First-principles data

[a calculation of effective masses (r2SCAN on HSE06's structure, without spin-orbit coupling)] LiMg₃GaO₅ [Cm]: mh* along the lightest direction = 2.56 mₑ, mh* along the heaviest direction = 2.82 mₑ, VB1–VB2 splitting at the VBM = 0.34 eV, minimum interband spacing to the next-higher band over near-edge electron states = 4.71 eV, minimum splitting between the top two valence bands near the VBM = 0.00 eV
[isotropic Eliashberg theory in PBEsol] fluorite-type LuH2 [Fm-3m]: isotropic Eliashberg Tc = 0.0 K
[DFT-PBE] YbGa [Pm3̄m]: enthalpy of formation = -0.52 eV/atom
[hybrid DFT (HSE06)] Rb₂NaAs [P6₃/mmc]: calculated electronic band gap = 0.70 eV
[DFT (r2SCAN)] Heusler LuPd₂In: calculated density = 11.29 g/cc, decomposition energy (negative if stable) = -46 meV per atom, cohesion energy = 4.62 eV/atom, total DOS at the Fermi energy = 0.43 per eV per atom
[DFT (r2SCAN)] TaNb3O10 [P1]: static relative permittivity = 35.2
[DFT (r2SCAN)] AgCd(NO₂)₃ [C2]: enthalpy of formation = -0.32 eV/atom
[DFT (r2SCAN)] tetragonal zirconium fluoride: net spin moment = 0.00 μ_B/atom
[DFT (r2SCAN)] SrNb₂Se₄ [Pmn2₁]: electronic dielectric permittivity εel (r2SCAN meta-GGA) = 12.02
[r2SCAN+rVV10] Cs₂AgLaCl₆ [Fm3̄m]: calculated electronic band gap = 3.99 eV
[DFT-PBEsol] PbIn₂Zr₂S₄ [P3̄m1], wavelength: 633, thickness: 10: minimum principal-axis plasma energy ħω_p,min = 3.59 eV, intermediate-to-maximum principal plasma frequency ratio = 1, R at 633 nm = 44 %, plasmonic figure of merit −ε′/ε″ at 633 nm = 0.00, perceptual lightness L* = 77, a* = -7
[DFT (r2SCAN)] Mg2Ge [Pnma]: V/N = 19.9 Å^3/atom
[r2SCAN+rVV10] Tl₂I₄O₃ [Cm], spin polarisation off: shear modulus = 7.2 GPa, Young's modulus of elasticity = 18.9 GPa
[r2SCAN+rVV10] ordered Cs₁.₅Rb₀.₅O [R3̄m]: V/N = 31.1 Å^3/atom
[Boltzmann equation in PET-MAD, on a structure that the potential relaxed and DFT didn't] LiAl₂TaO₆ [R3], temperature: 300, grain: 20: mean LTC at 300 K (phonon Boltzmann equation, machine-learned force field) = 6.78 W/(m·K), largest principal value of the lattice thermal conductivity tensor at 300 K (machine learning interatomic potential, phonon BTE) = 6.96 W/(m·K), MLIP-BTE phonon thermal conductivity at 300 K, minimised over all directions = 6.41 W/(m·K), highest-to-lowest directional ratio of lattice thermal conductivity κl at 300 K obtained by solving the BTE with a machine learning potential (MLP) = 1.09, directionally averaged lattice thermal conductivity κL of the isotopically pure crystal at 300 K from the phonon BTE with an ML potential = 6.81 W/(m·K), mean ratio of phonon linewidth to phonon frequency at 300 K from the Boltzmann equation with MLIP force constants = 1.8 %
[DFT-PBEsol] NbSe [P-6m2]: V/N = 17.3 Å^3/atom
[r2SCAN+rVV10] ZnGeSbP [Cc]: calculated density = 5.13 g/cc, cohesion energy = 3.15 eV/atom
[r2SCAN+rVV10] VSbO4 [P21/m]: decomposition energy (negative if stable) = 48 meV per atom
[r2SCAN+rVV10] BSeCl [Pnma]: calculated density = 3.01 g/cc, cohesion energy = 4.02 eV/atom
[DFT (r2SCAN)] Li2MgIn [Fm-3m]: calculated density = 3.42 g/cc, decomposition energy (negative if stable) = 23 meV per atom, cohesion energy = 2.09 eV/atom, total DOS at the Fermi energy = 0.29 per eV per atom
[r2SCAN+rVV10] Na₂LiAlF₆ [Ibca]: enthalpy of formation = -3.41 eV/atom
[DFT (r2SCAN)] CaGa2S4 [Cccm]: calculated direct band gap = 3.17 eV; vs measured: CaGa2S4 (orthorhombic, Fddd): band gap = 4.2 eV
[r2SCAN+rVV10] AgMo₆S₈ [R3̄]: V/N = 18.0 Å^3/atom
[isotropic Eliashberg theory in PBEsol] NbBeZn [Imma]: isotropic Eliashberg Tc = 0.0 K